DFT results

- SrMg2Bi2 in I4/mmm, +2% biaxial (001) strain at constant perpendicular cell length: GW (G0W0 from r2SCAN) (remark: doubtful: the step to a band edge, which was taken from another method's bands, may not hold here) calculated band gap 0.39 eV